Calculated properties

GGA-PBEsol run on intermetallic Cr2Co3Ni3 in Fmmm (remark: doubtful) finished: net magnetic moment μ = 0.16 μ_B/atom
r2SCAN+rVV10+SOC run on gold germanide Au12Ge in Im-3, gallium at the gold position, 1 out of 24 (remark: doubtful: it includes the strain energy of another functional's geometry) finished: substitutional energy = -0.62 eV
DD-r2SCANH run on cesium rubidium magnesium bromide CsRb2MgBr5 in Immm, calcium at the rubidium position, 1 out of 8 finished: calculated max. energy gap near EF = 5.319 eV, maximum local spin moment = 0.060 μB
r²SCAN run on AlCr4B6 MAB phase, germanium at the aluminum position, 1 out of 4 finished: substitutional energy = 1.68 eV